DFT results

HSE predicts that InGa2Al2P5 in I-4m2 (-1.5% biaxial strain in the (001) plane) has a computed smallest direct gap of 2.127 eV.